DFT results

We ran DFT (r2SCAN) on AlIr2B2 [I4/mmm] and found that its Ir-site V_zz is -13.1 ×10²¹ V/m², its η of the EFG at Ir is 0.00, its absolute value of the nuclear quadrupole coupling constant of iridium is 259 MHz and its highest Ir NQR frequency is 130 MHz.
We ran r²SCAN with HSE06 band edges on nitrogen incorporated on the oxygen sublattice in ZrCaNa2Si2O7F2 [P21/c] (site 4e at 0.13 0.65 0.84, in the growth that favours it most) and found that its midgap formation energy is 1.55 eV.
When iridium-193 Mössbauer spectra of Sn2In3IrCa3 [P-62m] is calculated with DFT (r2SCAN), the Ir Mössbauer ΔE_Q is 0.37 mm/s, the Ir-site V_zz is 2.39 ×10²¹ V/m² and the η of the EFG at Ir is 0.00.
When Au2BaAs2 [C2/m] is calculated with DFT (r2SCAN), the absolute value of the nuclear quadrupole coupling constant of gold is 104 MHz and the highest Au NQR frequency is 53.2 MHz.
When p-type carriers in BiLiF6 [R-3] is calculated with HSE06+SOC (remark: The holes are so heavy that they may hop rather than move in bands, which the calculation assumes), the Seebeck coefficient S at T = 600 K and doping concentration 1e+18 cm⁻³ is 912 μV/K, the Seebeck coefficient S at T = 600 K and doping concentration 1e+19 cm⁻³ is 713 μV/K, the Seebeck coefficient S at T = 600 K and doping concentration 1e+20 cm⁻³ is 515 μV/K and the Seebeck coefficient S at T = 600 K and doping concentration 1e+21 cm⁻³ is 316 μV/K.
We ran r²SCAN with HSE06 band edges on oxygen incorporated on the nitrogen sublattice in CrSr2N3 [P-1] (site 2i at 0.4 0.84 0.91, in the growth that favours it most) (remark: further charges may be stable) and found that its midgap formation energy is 0.66 eV.
We ran r²SCAN+SOC on Ga2Co5Mn [I4/mmm] and found that its magnetic anisotropy energy density is 0.11 MJ/m³, its magneto-crystalline anisotropy energy E_MCA is 0.010 meV per magnetic atom, its anisotropy field is 0.21 T, its hardness parameter κ is 0.28 and its upper limit of the energy product is 181 kJ/m³.
When Y12Co6Sb [Im-3] is calculated with DFT (r2SCAN), the mean spins by Hirshfeld partitioning (Co) is 0.83 μB.
When SiH [P-3m1] (at 300 K) is calculated with r²SCAN+rVV10, the κ_L ∥ a (within one 100 nm grain) is 12 W/(m·K), the phonon thermal conductivity in the b direction inside one 100 nm grain is 12 W/(m·K) and the c-axis κ_ph within one 100 nm crystallite is 2.8 W/(m·K).
When gold-197 Mössbauer spectra of RhAuCl4 [C2/c] is calculated with r²SCAN+rVV10, the Au Mössbauer ΔE_Q is -4.05 mm/s, the Au-site V_zz is -38.2 ×10²¹ V/m² and the η of the EFG at Au is 0.06.
When silicon incorporated on the gallium sublattice in GaMgAgF6 [P-31c] (in the growth that favours it most) is calculated with r²SCAN with HSE06 band edges, the defect formation energy at the valence band maximum (q = +1) is -0.77 eV.
We ran DFT (r2SCAN) on a complex of barium incorporated on the hafnium sublattice and carbon incorporated on the oxygen sublattice in monoclinic HfO2 [P21/c] (remark: the host may rearrange around Ba_Hf–C_O(+4); Ba_Hf–C_O(+4) may not be converged; the host may rearrange around C_O(+6); C_O(+6) may not be converged) and found that its binding energy of the complex for Ba_Hf′′ + C_O^{••••••} -> (Ba_Hf–C_O)^{••••} (energy cost of separating the pair) is 4.27 eV.